DFT results

Compound & System & Functional & Remark & Result \\
\hline
β-Si3N4(0001) with 6.0 OH and 6.0 NH per nm² & C atom (in C12H33HfN4; bonded to 3 H and N; C-N 1.45 Å; one of 3 alike) of reacted Hf(NEtMe)4 (turned into C12H33HfN4 (with H from the slab, on O)), coverage 0.67 per nm² & r2SCAN+rVV10 & the surface is metastable, as it has a lower form; other products may be lower & shortest bond length C-H 1.09 Å; longest bond length C-H 1.10 Å; height above the adsorbate-free surface's top heavy atom 5.1 Å \\
fluorine-passivated Si(100)-2×1 surface with a single F on every dimer atom & C atom (bonded to 3 H and N; C-N 1.47 Å; one of 2 alike) of intact adsorbed ZrCp(NMe2)3, adsorption density 0.85 nm⁻² & r2SCAN+rVV10 & at best metastable, as a reacted form is lower & shortest bond length C-H 1.08 Å; longest bond length C-H 1.10 Å; height above the adsorbate-free surface's top heavy atom 0.1 Å \\
α-Al2O3 (0001) (hydroxylated, bridging OH: 15.3 nm⁻²) & C atom (bonded to 3 H and C; one of 2 alike) of intact adsorbed Mg(EtCp)2, adsorption density 0.73 nm⁻² & r2SCAN+rVV10 & partly dissociated, with a bond stretched by over 18% & shortest bond length C-H 1.09 Å; longest bond length C-H 1.10 Å; bond length C-C 1.53 Å; height above the adsorbate-free surface's top heavy atom 3.4 Å \\
bare monoclinic HfO2(-111) & C atom (in C4H10Ga; bonded to 3 H and C; 2.2 Å above the adsorbate-free surface's top heavy atom) of the adsorbed product of the step GaEt3 → GaEt2* + Et*, coverage 0.76 per nm² & r2SCAN+rVV10 & the product may have lower forms & shortest bond length C-H 1.09 Å; longest bond length C-H 1.10 Å; bond length C-C 1.53 Å \\